Simulation summary

crystal; space group; case; method; remark; result
hafnium zirconate (HfZrO4); Pc; pair made of a substitutional aluminum impurity at the hafnium site and a substitutional scandium impurity at the hafnium site, polar orthorhombic phase, Hf and Zr in alternate (001) planes, charge -1, spin 1/2, about C1 symmetry, nucleus: Al with 6 O at 1.91 to 2.01 Å, part of the defect, 1.91 Å from the atom with the most spin; hybrid DFT (HSE06); "this charge is never the stable one; the isotropic part lacks core polarization"; "isotropic ²⁷Al hyperfine coupling a -29.9 MHz; axial ²⁷Al hyperfine coupling b (A∥ = a + 2b) 1.09 MHz"
diamond cubic elemental silicon; Fd-3m; pair made of gold at a substitutional site and boron at a substitutional site, net spin 1 μB at charge +1 and 2 μB at charge 0; HISS; "the spin is unsure; such barriers missed their lab check, and real ones can be far lower"; "Marcus capture barrier (electron capture at charge +1) 2.27 eV; Marcus capture barrier (hole capture at charge 0) 0.11 eV"
reaction Rh(EtCp)(cod)* → Rh(cyclo[C(CHCH3)CHCHCHCH])(cod)* + H* on Rh(111) precovered with 7.6 O per nm²; -; 1.57 nm² cell, cod: 1,5-cyclooctadiene; RPBE//rev-vdW-DF2; "the layer has a lower arrangement that the search missed; the layer rearranges into a higher form than its reference, and a lower one may exist; the search may have missed a lower arrangement of the layer; it binds differently on the clean surface"; energy of the transition state less that on the clean surface, both relative to the gas 1.03 eV
amorphous indium gallium oxide with an atomic In:Ga ratio of 3:1; -; O atom (bonded to 4 In at 2.10 to 2.38 Å), defect-free, quenched sample 5; LAK on r²SCAN geometries; "such values missed their lab check; a learned potential made the glass"; quadrupole coupling C_Q of ¹⁷O -2.86 MHz
reaction of adsorbed Mo(NH2)I2 with adsorbed H to produce adsorbed Mo(NH2)I and HI on the Mo/N-terminated (001) surface of β-Mo2N; -; -; harmonic transition-state theory on RPBE//rev-vdW-DF2; "the program warned about an electronic state; no saddle, and the path may rise further"; "log10 of the forward rate constant in s⁻¹ (200 °C, per site at unit coverages) -5.3; log10 of the forward rate constant in s⁻¹ (300 °C, per site at unit coverages) -2.0; log10 of the forward rate constant in s⁻¹ (400 °C, per site at unit coverages) 0.3; log10 of the backward rate constant in s⁻¹ (300 °C, per site at unit coverages) 11.3"
monoclinic HfO2; P21/c; Nb on Hf's site next to Y on Hf's site, in its lowest form at each charge; hybrid DFT (HSE06); "the supercell may bias an open shell's anisotropy; not checked against measurements"; "lowest principal value of the elastic dipole (positive if it expands the crystal) (charge -1, Fermi level at the valence band top) 4.0 eV; middle principal value of the elastic dipole (positive if it expands the crystal) (charge -1, Fermi level at the valence band top) 6.2 eV; highest principal value of the elastic dipole (positive if it expands the crystal) (charge -1, Fermi level at the valence band top) 10.0 eV"
interstitial H in the subsurface of Co/Si-terminated CoSi2(110); -; the most weakly bound atom of an adsorbed layer of 9.9 H atoms/nm² (8 per cell), with the others left on the surface, most stable site up to 2.15 Å deep; RPBE on rescaled rev-vdW-DF2 geometries; "the same calculation in rev-vdW-DF2 missed its lab check on pure metals; reference state: metastable, as a structure with another adatom moved lies lower"; energy relative to H on the surface 1.21 eV
gaseous HfCp(NH2); -; name: amido(cyclopentadienyl)hafnium; binary-encounter-Bethe (BEB) theory on G0W0 levels//ωB97X-D3(BJ); "not checked against measurements; spin-contaminated"; "total electron-impact ionization cross section at 50 eV 21.0 Å²; total electron-impact ionization cross section at 70 eV 21.4 Å²; total electron-impact ionization cross section at 100 eV 20.4 Å²; total electron-impact ionization cross section at 200 eV 15.7 Å²; total electron-impact ionization cross section at 500 eV 9.06 Å²; total electron-impact ionization cross section at 1000 eV 5.46 Å²"
amorphous gallium zinc oxide with an atomic Ga:Zn ratio of 1:2; -; "O atom (bonded to 1 Ga and 3 Zn; 3.07 Å from the defect) at an O vacancy (charge +2; the missing O was bonded to 1 Ga and 2 Zn; nearest metals Zn at 2.1 Å, Zn at 2.1 Å, Ga at 2.5 Å, Zn at 2.9 Å and Zn at 3.3 Å)"; LAK on r²SCAN geometries; "such values missed their lab check; a learned potential made the glass; includes a lasting rearrangement of the glass"; quadrupole coupling C_Q of ¹⁷O -2.71 MHz
alpha-aluminium oxide; -; cobalt at an interstitial site, charge +2, spin 3/2, about Ci symmetry, nucleus: Al with 6 O at 1.82 to 1.99 Å and 1 Co at 2.25 Å, 2.25 Å from the atom with the most spin, mean of 2 alike; hybrid DFT (HSE06); the isotropic part lacks core polarization; "isotropic ²⁷Al hyperfine coupling a -5.72 MHz; axial ²⁷Al hyperfine coupling b (A∥ = a + 2b) 1.19 MHz"
Pt on Si's site near the interface of pseudomorphic Si0.75Ge0.25 on Si(001); -; 1.9 Å into the Si from interface 1, at a site bonded to 4 Si; hybrid DFT (HSE06); one site in one model; "net spin moment (charge state +2) 0.00 μB; length of the Pt atom's shortest bond, to Si (charge state +2) 2.364 Å; intrinsic atomic orbital (IAO) charge of the Pt atom (charge state +2) 0.26 e"
reaction Al(N(CH3)3)* → Al* + N(CH3)3* on Al-terminated D023-ZrAl3(110); -; -; rev-vdW-DF2; this method puts whole depositions too far uphill; reaction energy (each species adsorbed separately) -0.34 eV
reaction Ni(tmeda)Cl2(g) + 2/7 O2(g) → Ni(s) + 6/7 tmeda(g) + 2/7 HCN(g) + 4/7 CO(g) + 2 HCl(g); -; tmeda: tetramethylethylenediamine; ωB97M-V with measured sublimation enthalpies; this method missed its lab check; reaction enthalpy at 298 K 1.01 eV
amorphous indium gallium zinc oxide with an atomic ratio of In:Ga:Zn = 1:4:1; -; "Ga atom (neighbours O at 1.87, 1.87, 1.91 and 2.01 Å; H at 1.80 Å; nearest metal In at 2.95 Å; 1.8 Å from the defect) at interstitial H (charge -1; as H on metal; nearest metals Ga at 1.8 Å, In at 1.9 Å, Ga at 2.8 Å, Ga at 3.0 Å and Zn at 3.2 Å)"; HSE06 on r²SCAN geometries; "such values missed their lab check; a learned potential made the glass; usually not the lowest form at this charge"; "quadrupole coupling C_Q of ⁷¹Ga 21.4 MHz; field-gradient asymmetry η 0.08"
pristine Cu(111); -; "surface Cu atom (bonded to 9 Cu, and to O of the adsorbate; 0.1 Å above the adsorbate-free surface's top heavy atom; one of 2 alike) beside intact adsorbed SiMe(OMe)3, coverage 1.14 per nm²"; r²SCAN+rVV10; -; "shortest bond length Cu-Cu 2.52 Å; longest bond length Cu-Cu 2.56 Å; bond length Cu-O (to the adsorbate) 2.25 Å"
dissociation of adsorbed Si2H6 into 2 adsorbed SiH3 on the Si-terminated NiSi2(111) surface precovered with 15.6 Si per nm²; -; 1.15 nm² cell; rev-vdW-DF2; this method missed its lab check on clean surfaces' barriers; "activation barrier from the adsorbed reactant 1.11 eV; energy of the transition state relative to the gas-phase reactant 0.79 eV; energy of the transition state less that on the clean surface, both relative to the gas 0.33 eV"
alpha-quartz SiO2; P3221; Al on Si's site next to C on Si's site, net spin 1 μB at charge 0 and 0 μB at charge -1; HISS; -; "mass-weighted displacement ΔQ between the charge states (0/-1) 5.99 amu^½ Å; largest displacement of an atom between the charge states (0/-1) 0.69 Å"
amorphous gallium zinc oxide with an atomic Ga:Zn ratio of 2:1; -; "Zn atom (bonded to 4 O; 3.93 Å from the defect) at an O vacancy holding one H (charge +1; as H on metal; the missing O was bonded to 2 Ga and 1 Zn; nearest metals Zn at 1.9 Å, Ga at 2.0 Å, Ga at 2.5 Å, Ga at 3.1 Å and Ga at 3.2 Å)"; LAK on r²SCAN geometries; "such values missed their lab check; a learned potential made the glass"; quadrupole coupling C_Q of ⁶⁷Zn -26.7 MHz
otherwise bare InP(110); -; reaction Cl* + H* → HCl(g) (recombinative desorption) at two top atoms that face each other across a trough (In-Cl and P-H), 1.47 nm² cell; ωB97M-V//r²SCAN+rVV10; not checked against measurements; "reaction energy (to the separated products) 1.39 eV; reaction energy (to the adsorbed products, before desorption) 1.01 eV; desorption energy of the gaseous product 0.38 eV"
MoS2 monolayer with an H adatom density of 2.9 nm⁻²; -; reaction 1/2 H2(g) → H(surface), 1.40 nm² cell; rev-vdW-DF2//r²SCAN+rVV10; "not checked against measurements; a rebuilt layer, which a real surface needn't reach"; "mean reaction energy (from zero up to this coverage) 1.08 eV; mean reaction energy (from 1.4 per nm² up to this coverage) 0.86 eV"
fluorinated w-ZnO(10-10), 11.9 F nm⁻²; -; "C atom (in C5HF6O2; bonded to O and 2 C; one of 2 alike) of reacted hexafluoroacetylacetone (enol) (split into C5HF6O2 (on Zn) and H (on O)), coverage 0.75 per nm²"; r²SCAN on r²SCAN+rVV10 geometries; "the surface is metastable, as it has a lower form; other products may be lower"; "Bader charge of C (ground state) 0.83 e; range of the initial-state C 1s shifts over the like atoms (highest less lowest) 0.11 eV"
a bilayer of α-In2Se3-type In2S3 (fourfold side down) on α-In2Se3-type In2S3 (fourfold side up) sliding from AcBbA BcCaB to AcBbA CaAbC stacking; -; at +2% biaxial strain, sites lettered from the bottom, anions in capitals; HSE06-D3(BJ) on r²SCAN+rVV10 geometries; "not checked against measurements; a layer's own planes slip at some shifts, so it may keep its form only by symmetry"; "change in the electrostatic potential step (vacuum above minus below) -83.7 mV; switchable 2D polarization (half the magnitude of the change in the vertical dipole per area) 0.371 pC/m"
amorphous indium gallium zinc oxide with an atomic ratio of In:Ga:Zn = 2:1:1; -; O atom (neighbours Ga at 1.87 Å (which has 4 O), Ga at 1.92 Å (4 O), In at 2.15 Å (6 O)), defect-free, quenched sample 7, 1 eV broadening, energy scale calibrated to ZnO's measured peak; LAK with a full core hole on r²SCAN geometries; "such values missed their lab check; a learned potential made the glass"; "onset of the O K-edge absorption (where the cross-section reaches 0.25 Mb) 532.15 eV; centroid of the O K-edge absorption (over 528 to 548 eV) 538.28 eV; peak energy of the O K-edge absorption (1st of 2 peaks) 533.8 eV; peak energy of the O K-edge absorption (2nd of 2 peaks) 539.0 eV"
amorphous gallium zinc oxide with an atomic Ga:Zn ratio of 1:1; -; O atom (bonded to 3 Ga at 1.86 to 1.94 Å), defect-free, quenched sample 4; LAK on r²SCAN geometries; "such values missed their lab check; a learned potential made the glass"; quadrupole coupling C_Q of ¹⁷O 5.29 MHz